First-principles data

[WC] Ta5Fe in #123: density of states within about 0.2 eV of the Fermi level = 0.854 states/eV per atom, spin polarisation near the Fermi level = 5.21 %, largest spin moment on one atom = 0.921 μB
[rev-vdW-DF2+SOC] NbTaGe in I4/mmm: density of states within about 0.2 eV of the Fermi level = 0.555 states/eV per atom
[optB88-vdW] ZnNi3 in #139: density of states within about 0.2 eV of the Fermi level = 1.216 states/eV per atom, mean Fermi velocity = 1.947 10⁵ m/s, spin polarisation near the Fermi level = -52.50 %, largest spin moment on one atom = 0.381 μB
[r2SCAN+rVV10] Ga4BN4As in R3m: density of states within about 0.2 eV of the Fermi level = 0.106 states/eV per atom
[DFT (r2SCAN)] V6TaMn in Cmmm: density of states within about 0.2 eV of the Fermi level = 1.318 states/eV per atom
[rVV10] SbTe3 in Cmcm: density of states within about 0.2 eV of the Fermi level = 0.546 states/eV per atom
[TM] USi2 in #141: density of states within about 0.2 eV of the Fermi level = 1.580 states/eV per atom
[DFT (PBEsol)] CoPdSi4 in #166, on the lattice of RuPdSi4: density of states within about 0.2 eV of the Fermi level = 0.217 states/eV per atom
[LDA (VWN)] Hf2Ti2N in Cmmm: density of states within about 0.2 eV of the Fermi level = 0.759 states/eV per atom
[DFT-LDA] Nb4Co3 in #191: density of states within about 0.2 eV of the Fermi level = 0.931 states/eV per atom
[BEEF-vdW] Ni4In3Sn3 in #156 (remark: doubtful): density of states within about 0.2 eV of the Fermi level = 0.430 states/eV per atom
[AM05] FePt3Ni2 in #65: density of states within about 0.2 eV of the Fermi level = 0.979 states/eV per atom, spin polarisation near the Fermi level = -47.42 %, largest spin moment on one atom = 3.088 μB
[OFR2] Lu4GeAsSe2 in P2/m: density of states within about 0.2 eV of the Fermi level = 0.205 states/eV per atom
[DFT (PBEsol)] Au2CuGa in #123, on the lattice of Pt2CuGa: density of states within about 0.2 eV of the Fermi level = 0.290 states/eV per atom, mean Fermi velocity = 10.69 10⁵ m/s
[DFT (PBEsol)] IrCo2AgAl4 in #166, on the lattice of IrCo2NiAl4: density of states within about 0.2 eV of the Fermi level = 0.610 states/eV per atom
[hybrid DFT (HSE06)] Pt5CuSi in #123: density of states within about 0.2 eV of the Fermi level = 0.574 states/eV per atom
[MS2] LaPtGaO6 in #149: density of states within about 0.2 eV of the Fermi level = 0.892 states/eV per atom
[DFT (r2SCAN)] Hf2ZnAl in P4/mmm: density of states within about 0.2 eV of the Fermi level = 0.755 states/eV per atom, mean Fermi velocity = 3.813 10⁵ m/s, energy relative to the Pmmm structure = -4.52 meV/atom
[OFR2] Au3Mg in I4/mmm, -1% uniaxial strain along [001]: density of states within about 0.2 eV of the Fermi level = 0.290 states/eV per atom, mean Fermi velocity = 11.70 10⁵ m/s, energy relative to the unstrained cell = 0.252 meV/atom, uniaxial stress, positive in tension = -0.525 GPa
[TM] TiWRu3Co3 in P-4m2: density of states within about 0.2 eV of the Fermi level = 1.048 states/eV per atom
[DFT-LDA] Cr in Im-3m: density of states within about 0.2 eV of the Fermi level = 0.695 states/eV per atom, mean Fermi velocity = 5.470 10⁵ m/s
[hybrid DFT (HSE06)] ErZrCo2 in #225, +1.5% biaxial strain in the (110) plane: density of states within about 0.2 eV of the Fermi level = 0.456 states/eV per atom, spin polarisation near the Fermi level = 22.42 %, largest spin moment on one atom = 2.731 μB, energy relative to the unstrained cell = 5.024 meV/atom, mean in-plane stress, positive in tension = 2.749 GPa
[WC] CrRh in #51, +1.8% shear strain between [010] and [001]: density of states within about 0.2 eV of the Fermi level = 1.017 states/eV per atom, mean Fermi velocity = 3.444 10⁵ m/s
[rev-vdW-DF2] 1T-TaS2: density of states within about 0.2 eV of the Fermi level = 0.493 states/eV per atom, mean Fermi velocity = 5.329 10⁵ m/s
[DFT (PBEsol)] Ti2Ru7 in #69: density of states within about 0.2 eV of the Fermi level = 1.256 states/eV per atom
[DFT (r2SCAN)] Bi2AsSe2 in C2/m, on the lattice of Sb2AsSe2: density of states within about 0.2 eV of the Fermi level = 0.031 states/eV per atom
[DFT-LDA] Pd6BBi2 in #225: density of states within about 0.2 eV of the Fermi level = 0.540 states/eV per atom
[LAK] NbMo3CN3 in #156, +2.4% biaxial strain in the (0001) plane: density of states within about 0.2 eV of the Fermi level = 0.327 states/eV per atom
[DFT (r2SCAN)] CuNi2AuIn2 in #65, +1.5% uniaxial strain along [001]: density of states within about 0.2 eV of the Fermi level = 0.580 states/eV per atom, energy relative to the unstrained cell = 1.786 meV/atom, uniaxial stress, positive in tension = 2.386 GPa
[WC] TaFe6Ga in #123: density of states within about 0.2 eV of the Fermi level = 0.792 states/eV per atom, spin polarisation near the Fermi level = -37.14 %, largest spin moment on one atom = 2.050 μB
[vdW-DF-C09] TiNi6Al in #25: density of states within about 0.2 eV of the Fermi level = 0.858 states/eV per atom
[AM05] Cu5Sn in #65: density of states within about 0.2 eV of the Fermi level = 0.281 states/eV per atom